Calculated properties

3C-SiC (F-43m), Zn on Si's site, neutral, 2 unpaired electrons, 1e20 defects/cm³ by PBEsol (partly with r2SCAN force constants) + T-matrix and Boltzmann transport (remark: the same calculation in r2SCAN missed its lab check; leaves out scattering by the defect's spin or reorientation; rough, as its spin state depends on the k-points) → mean phonon relaxation rate due to defect scattering at 2 THz 1.2 ns⁻¹, mean phonon relaxation rate due to defect scattering at 3 THz 11 ns⁻¹, mean phonon relaxation rate due to defect scattering at 4 THz 240 ns⁻¹, mean phonon relaxation rate due to defect scattering at 6 THz 160 ns⁻¹, mean phonon relaxation rate due to defect scattering at 8 THz 110 ns⁻¹, mean phonon relaxation rate due to defect scattering at 12 THz 100 ns⁻¹
rhombohedral ZnInGaO₄ (No. 160), W_In defect, modeled as ordered, q = +3 defects at 1E20/cm³, no phonon scattering by electrons or holes by PBEsol (partly with r2SCAN force constants) + T-matrix and Boltzmann transport (remark: the same calculation in r2SCAN missed its lab check on dopants that give free carriers; the defect's scattering is probably a little low; the change in the bonds probably reaches beyond the atoms calculated; the real, disordered material conducts heat much less well) → mean phonon relaxation rate due to defect scattering at 0.5 THz 0.17 ns⁻¹, mean phonon relaxation rate due to defect scattering at 1 THz 2.8 ns⁻¹, mean phonon relaxation rate due to defect scattering at 1.5 THz 110 ns⁻¹, mean phonon relaxation rate due to defect scattering at 2 THz 190 ns⁻¹, mean phonon relaxation rate due to defect scattering at 3 THz 95 ns⁻¹, mean phonon relaxation rate due to defect scattering at 4 THz 130 ns⁻¹
wurtzite ZnO, Mg_Zn defect, charge state 0, 1×10²⁰ defects per cm³ by r2SCAN + T-matrix and Boltzmann transport (remark: this method missed its lab check) → mean phonon relaxation rate due to defect scattering at 1.5 THz 0.44 ns⁻¹, mean phonon relaxation rate due to defect scattering at 2 THz 1.3 ns⁻¹, mean phonon relaxation rate due to defect scattering at 3 THz 12 ns⁻¹, mean phonon relaxation rate due to defect scattering at 4 THz 29 ns⁻¹
wurtzite AlN (P63mc), C on Al's site, neutral, 1 unpaired electron, C relaxed off the site, 1e20 defects/cm³ by PBEsol (partly with r2SCAN force constants) + T-matrix and Boltzmann transport (remark: the same calculation in r2SCAN missed its lab check; leaves out scattering by the defect's spin or reorientation) → mean phonon relaxation rate due to defect scattering at 2 THz 0.36 ns⁻¹, mean phonon relaxation rate due to defect scattering at 3 THz 1.9 ns⁻¹, mean phonon relaxation rate due to defect scattering at 4 THz 6.9 ns⁻¹, mean phonon relaxation rate due to defect scattering at 6 THz 80 ns⁻¹, mean phonon relaxation rate due to defect scattering at 8 THz 110 ns⁻¹, mean phonon relaxation rate due to defect scattering at 12 THz 120 ns⁻¹
zincblende InP (No. 216), Bᵢ defect, defect charge +1, concentration 1e20 cm⁻³, carrier-phonon scattering not included by HSE06 (partly with r2SCAN force constants) + T-matrix and Boltzmann transport (remark: the same calculation in r2SCAN missed its lab check on dopants that give free carriers; the defect's scattering is probably a little low) → mean phonon relaxation rate due to defect scattering at 0.5 THz 0.062 ns⁻¹, mean phonon relaxation rate due to defect scattering at 1 THz 2.5 ns⁻¹, mean phonon relaxation rate due to defect scattering at 1.5 THz 86 ns⁻¹, mean phonon relaxation rate due to defect scattering at 2 THz 51 ns⁻¹, mean phonon relaxation rate due to defect scattering at 3 THz 38 ns⁻¹
zincblende GaAs, Mo_Ga defect, defect density 1e20 cm-3, +1 charge state, 2 unpaired spins, electron-phonon scattering not included by r2SCAN + T-matrix and Boltzmann transport (remark: this method missed its lab check on dopants that give free carriers; the defect's scattering is probably a little low; leaves out scattering by the defect's spin or reorientation) → mean phonon relaxation rate due to defect scattering at 0.5 THz 0.019 ns⁻¹, mean phonon relaxation rate due to defect scattering at 1 THz 0.37 ns⁻¹, mean phonon relaxation rate due to defect scattering at 1.5 THz 2.7 ns⁻¹, mean phonon relaxation rate due to defect scattering at 2 THz 17 ns⁻¹, mean phonon relaxation rate due to defect scattering at 3 THz 28 ns⁻¹, mean phonon relaxation rate due to defect scattering at 4 THz 7.0 ns⁻¹
monoclinic Ga₂O₃, vacancy on O's site, 3-fold O site (2 Ga_oct neighbors), q = 0, n_def = 1e20 cm⁻³ by HSE06 (partly with r2SCAN force constants) + T-matrix and Boltzmann transport (remark: the same calculation in r2SCAN missed its lab check; a lower structure may have been missed; this charge state may not be the stable one) → mean phonon relaxation rate due to defect scattering at 1.5 THz 120 ns⁻¹, mean phonon relaxation rate due to defect scattering at 2 THz 20 ns⁻¹, mean phonon relaxation rate due to defect scattering at 3 THz 19 ns⁻¹, mean phonon relaxation rate due to defect scattering at 4 THz 47 ns⁻¹, mean phonon relaxation rate due to defect scattering at 6 THz 54 ns⁻¹
B1 MgO, P_O defect, defect charge -1, concentration 1e20 cm⁻³, carrier-phonon scattering not included by HSE06 (partly with r2SCAN force constants) + T-matrix and Boltzmann transport (remark: the same calculation in r2SCAN missed its lab check on dopants that give free carriers; the defect's scattering is probably a little low) → mean phonon relaxation rate due to defect scattering at 2 THz 0.31 ns⁻¹, mean phonon relaxation rate due to defect scattering at 3 THz 2.2 ns⁻¹, mean phonon relaxation rate due to defect scattering at 4 THz 12 ns⁻¹, mean phonon relaxation rate due to defect scattering at 6 THz 350 ns⁻¹, mean phonon relaxation rate due to defect scattering at 8 THz 180 ns⁻¹, mean phonon relaxation rate due to defect scattering at 12 THz 260 ns⁻¹
C (Fd-3m), Cl on C's site, charge +1, no free-carrier scattering, 1e20 defects/cm³ by HSE06 (partly with r2SCAN force constants) + T-matrix and Boltzmann transport (remark: the same calculation in r2SCAN missed its lab check on dopants that give free carriers; from a small supercell, whose images affect the defect strongly) → mean phonon relaxation rate due to defect scattering at 4 THz 1.7 ns⁻¹, mean phonon relaxation rate due to defect scattering at 6 THz 12 ns⁻¹, mean phonon relaxation rate due to defect scattering at 8 THz 68 ns⁻¹, mean phonon relaxation rate due to defect scattering at 12 THz 410 ns⁻¹, mean phonon relaxation rate due to defect scattering at 16 THz 240 ns⁻¹, mean phonon relaxation rate due to defect scattering at 24 THz 160 ns⁻¹
c-BN, Feᵢ defect, defect charge +2, concentration 1e20 cm⁻³, carrier-phonon scattering not included by HSE06 (partly with r2SCAN force constants) + T-matrix and Boltzmann transport (remark: the same calculation in r2SCAN missed its lab check on dopants that give free carriers; the defect's scattering is probably a little low; from a small supercell, whose images affect the defect strongly; rough, as a distortion around the defect is nearly unstable) → mean phonon relaxation rate due to defect scattering at 3 THz 210 ns⁻¹, mean phonon relaxation rate due to defect scattering at 4 THz 700 ns⁻¹, mean phonon relaxation rate due to defect scattering at 6 THz 120 ns⁻¹, mean phonon relaxation rate due to defect scattering at 8 THz 77 ns⁻¹, mean phonon relaxation rate due to defect scattering at 12 THz 270 ns⁻¹, mean phonon relaxation rate due to defect scattering at 16 THz 190 ns⁻¹
cubic BAs, F_As defect, q = +1, spin 1/2, with off-center relaxation of F, defects at 1×10²⁶ m⁻³, phonon-electron scattering omitted by HSE06 (partly with r2SCAN force constants) + T-matrix and Boltzmann transport (remark: the same calculation in r2SCAN missed its lab check on dopants that give free carriers; leaves out scattering by the defect's spin or reorientation; from a small supercell, whose images affect the defect strongly) → mean phonon relaxation rate due to defect scattering at 1.5 THz 1.9 ns⁻¹, mean phonon relaxation rate due to defect scattering at 2 THz 7.3 ns⁻¹, mean phonon relaxation rate due to defect scattering at 3 THz 120 ns⁻¹, mean phonon relaxation rate due to defect scattering at 4 THz 120 ns⁻¹, mean phonon relaxation rate due to defect scattering at 6 THz 100 ns⁻¹, mean phonon relaxation rate due to defect scattering at 8 THz 110 ns⁻¹
tetragonal GeO₂, Ga_Ge defect, defect charge -1, concentration 1e20 cm⁻³, carrier-phonon scattering not included by r2SCAN + T-matrix and Boltzmann transport (remark: this method missed its lab check on dopants that give free carriers; the defect's scattering is probably a little low) → mean phonon relaxation rate due to defect scattering at 1.5 THz 0.022 ns⁻¹, mean phonon relaxation rate due to defect scattering at 2 THz 0.068 ns⁻¹, mean phonon relaxation rate due to defect scattering at 3 THz 0.44 ns⁻¹, mean phonon relaxation rate due to defect scattering at 4 THz 3.5 ns⁻¹, mean phonon relaxation rate due to defect scattering at 6 THz 16 ns⁻¹, mean phonon relaxation rate due to defect scattering at 8 THz 22 ns⁻¹
α-Al2O3 (R-3c), As on Al's site, charge +2, no free-carrier scattering, 1e20 defects/cm³ by r2SCAN + T-matrix and Boltzmann transport (remark: this method missed its lab check on dopants that give free carriers; the defect's scattering is probably a little low) → mean phonon relaxation rate due to defect scattering at 2 THz 0.36 ns⁻¹, mean phonon relaxation rate due to defect scattering at 3 THz 2.3 ns⁻¹, mean phonon relaxation rate due to defect scattering at 4 THz 10 ns⁻¹, mean phonon relaxation rate due to defect scattering at 6 THz 150 ns⁻¹, mean phonon relaxation rate due to defect scattering at 8 THz 120 ns⁻¹, mean phonon relaxation rate due to defect scattering at 12 THz 130 ns⁻¹